First-principles data

compound & symmetry & system & functional & remark & result \\
\hline
substrate-free HfO$_2$ film 8 cation layers thick, cut parallel to the (112) plane of the tetragonal P42/nmc crystal & - & orientation given for a 3.6 × 3.6 × 5.2 Å bulk cell, 1 × 2 nitrogen atoms replacing 1 × 3 oxygen atoms per 36 Å² cell on each face & PBEsol on r²SCAN+rVV10 geometries & not checked against measurements; it may have no barrier to the lower form; only metastable & surface energy γ (mean of both faces, relative to the crystal and free NH3 and H2O at 0 K) 3.38 J/m^2 \\
ZB InP & - & phosphorus antisite on the indium site complexed with a carbon-for-phosphorus substitution, charge 0, spin 1/2, about Cs symmetry, nucleus: C with 1 P at 1.79 Å and 3 In at 2.32 to 2.35 Å, part of the defect, 3.82 Å from the atom with the most spin & HSE06 & - & ¹³C Fermi contact term a 62.1 MHz; axial component b of the carbon-13 hyperfine tensor (A∥ = a + 2b) 4.86 MHz; spin density integrated over the atom's Voronoi cell 0.053 electrons; site-projected net spin of s character (PAW sphere) 0.009 electrons; p contribution to the site's PAW-sphere spin magnetisation 0.022 electrons \\
β-Ga$_2$O$_3$ & - & sodium-for-gallium substitution, 1 × 10²⁰ charge-neutral defects per cm³ on octahedral gallium sites, mean over crystal directions & HSE06 (partly with r²SCAN force constants) + T-matrix and Boltzmann transport & the same calculation in r2SCAN missed its lab check; rough, as an atom is too loosely held to be harmonic & LTC at room temperature with a 20 nm boundary MFP 4.50 W/(m·K); LTC at room temperature with a 100 nm boundary MFP 6.29 W/(m·K); LTC at room temperature with a 1000 nm boundary MFP 8.28 W/(m·K) \\
amorphous In-Zn oxide (In:Zn = 1:2) & - & O atom (bonded to 3 In and 1 Zn; 3.16 Å from the defect) at an O vacancy (charge +2; the missing O was bonded to 2 In and 2 Zn; nearest metals Zn at 2.1 Å, Zn at 2.3 Å, In at 2.4 Å, In at 2.4 Å and Zn at 2.8 Å) & HSE06 on r²SCAN geometries & such values missed their lab check; a learned potential made the glass; includes a lasting rearrangement of the glass & ¹⁷O quadrupole coupling C_Q (eQV_zz/h) -3.33 MHz \\
amorphous In-Ga oxide (In:Ga = 1:2) & - & Ga atom (bonded to 5 O; 3.96 Å from the defect) at an O vacancy (charge 0; the missing O was bonded to 3 In and 1 Ga; nearest metals In at 1.7 Å, Ga at 2.1 Å, In at 2.3 Å, In at 2.4 Å and Ga at 3.0 Å) & HSE06 on r²SCAN geometries & such values missed their lab check; a learned potential made the glass & quadrupole interaction constant C_Q of the ⁷¹Ga nucleus 12.0 MHz \\
adsorbate-free amorphous InGaZnO$_4$ & - & band of the Al-C stretch of CH3 bonded to Al (one mode per cell) at the reacting site before the step AlMe2* → AlMe* + Me* (earlier: AlMe3 monomer dissociates at its bond to Me), lateral cell size 1.2 nm² & r²SCAN+rVV10 & such values missed their lab check in r2SCAN+rVV10; one small patch, and a learned potential made the glass & ν̃_harm 558 1/cm \\
initially bare Cu2O(111), after adsorbing 9.7 HCl per nm² & - & reaction HCl(g) → HCl(surface, split or whole), 1.24 nm² cell & (RPA+rSE)@PBEsol//r²SCAN+rVV10 & not checked against measurements; a rebuilt layer, which a real surface needn't reach & average reaction energy from zero to this coverage -1.37 eV \\
amorphous In-Ga-Zn-O (In:Ga:Zn = 4:2:3) & - & In atom (with a share of the trapped electrons; neighbours O at 2.09, 2.16 and 2.17 Å; nearest metal In at 2.82 Å; 1.73 Å from the defect) at an O vacancy holding one H (charge -1; as H on metal; the missing O was bonded to 2 In and 2 Zn; nearest metals In at 1.7 Å, In at 2.1 Å, Zn at 2.3 Å, Zn at 2.3 Å and In at 3.2 Å) & HSE06 ΔSCF on r²SCAN geometries & not checked against measurements; a learned potential made the glass; metals trap two of the electrons, and in HSE06 such forms are almost never as stable as charge +1; without the cell's charged background, about 0.2 eV higher per unit of positive charge & XPS chemical shift ΔE$_b$ of the In 3d level relative to its mean in the defect-free film -0.26 eV \\
O vacancy with one H inside, in amorphous GaZnO (cation ratio Ga:Zn = 2:1) & - & mean value over the sites & DD-PBE0 + transition-state theory with r²SCAN prefactors & a learned potential made the glass; not checked against measurements & log10(k/s⁻¹) of the lowest-barrier metal-to-metal H hop at 100 °C, q = +1 -12.7; log10(k/s⁻¹) of the lowest-barrier metal-to-metal H hop at 400 °C, q = +1 -1.1 \\
hexagonal GaN & - & lithium-for-gallium substitution complexed with an iron-for-gallium substitution, charge -2, spin 5/2, about Cs symmetry, nucleus: N with 3 Ga at 1.93 to 1.94 Å and 1 Fe at 2.02 Å, 2.02 Å from the atom with the most spin & r²SCAN on HSE06 geometries & - & quadrupolar coupling constant C$_Q$ for nitrogen-14 -0.82 MHz; spin density integrated over the atom's Voronoi cell 0.157 electrons \\
β-Si3N4(0001) with 6.0 NH2 and 6.0 NH per nm² & - & band of the symmetric N-H stretch of weakly hydrogen-bonded NH2 bonded to Hf and Si (one mode per cell) at the reacting site after the step N-Hf(NH2)(NEtMe)2* + NH3 → N-Hf(NH2)2(NEtMe)* + HNEtMe (earlier: Hf(NEtMe)4 binds at N-H and loses NEtMe as HNEtMe, then NH3 replaces the grafted group's NEtMe with NH2, releasing HNEtMe), 1.5 nm² cell & rev-vdW-DF2 & not checked against measurements; the product may have lower forms & surface-normal component of the infrared intensity per cell 0.1 km/mol \\
antipolar Pbca Hf$_{0.5}$Zr$_{0.5}$O$_2$ co-doped with 3.12% Sc on the cation sublattice and 1.56% F on the anion sublattice & - & fully relaxed, single Zr$_{16}$Hf$_{15}$ScO$_{63}$F SQS & HSE06 on r²SCAN+rVV10 geometries & not checked against measurements & top of the occupied states relative to that of the polar Pca2_1 phase, anion-aligned -0.12 eV; conduction band minimum relative to that of the polar Pca21 phase (aligned at the anions) -0.15 eV \\
amorphous In-Ga-Zn oxide (In:Ga:Zn = 3:2:1) & - & O atom (bonded to 2 In and 1 Ga; 3.12 Å from the defect) at an O vacancy holding one H (charge +1; as H on metal; the missing O was bonded to 2 In, 1 Ga and 1 Zn; nearest metals Ga at 1.9 Å, Zn at 2.1 Å, In at 2.3 Å, In at 2.7 Å and In at 3.2 Å) & r²SCAN & not checked against measurements; a learned potential made the glass; without the cell's charged background, about 0.2 eV higher per unit of positive charge; with the core hole its sign may differ & initial-state O 1s core-level binding energy shift relative to the O average in the defect-free film 0.39 eV; initial-state contribution to the O 1s binding energy shift, referenced to the same atom with no defect present 0.03 eV \\
amorphous Ga-Zn oxide (Ga:Zn = 1:5) & - & Zn atom (bonded to 4 O; 3.49 Å from the defect) at an O vacancy holding two H (charge 0; as two H on metals; the missing O was bonded to 1 Ga and 3 Zn; nearest metals Zn at 1.6 Å, Ga at 2.0 Å, Zn at 2.2 Å, Zn at 2.3 Å and Ga at 3.3 Å) & r²SCAN & such values missed their lab check; a learned potential made the glass & ⁶⁷Zn NQCC (C_Q) 20.8 MHz; quadrupolar asymmetry 0.60 \\
COOH on Rh(111) with 1.9 preadsorbed MeCp ligands per nm² & - & simulation cell of 1.57 nm² in the surface plane & rev-vdW-DF2 & - & shortest interfacial O–Rh bond, adsorbate O to surface Rh 2.22 Å; shortest interfacial C–Rh bond, adsorbate C to surface Rh 1.96 Å; longest O–C bond in the adsorbed species 1.35 Å; oxygen–hydrogen bond length in the adsorbate 0.98 Å \\
cubic Sc2O3 & Ia-3 & N on O's site, net spin 1 μB at charge +4 and 2 μB at charge +3, in a metastable form at charge +3 & DD-r²SCAN & it has rearranged away from the named sites; one charge is never the lowest (negative U); such barriers missed their lab check, and real ones can be far lower & Marcus barrier height for electron trapping at the defect with charge +4 0.58 eV; classical thermal barrier for hole capture from the 1D configuration-coordinate model, starting charge state +3 1.64 eV; Marcus barrier for hole capture in charge state +3 1.46 eV \\